Computed values

Calculations on Cu2AgZn in #6 with PBEsol yield a ρ(300 K) of 4 micro-ohm cm.
Calculations on Zn5S3Te2 in #5 (uniaxial [010] strain of +3%) with PBEsol yield a V/N of 23 Å³ per atom.
Calculations on Ti3NbC2N2 in #99 with PBEsol yield a B0 of 295 GPa.
Calculations on CoB2 (cobalt diboride) in #194 (lattice fixed to that of RuB2) with PET-MAD-S 1.6 (machine-learned potential) yield a minimum optical phonon frequency ω_min at the Γ point (imaginary modes negative) of 75.38 cm-1.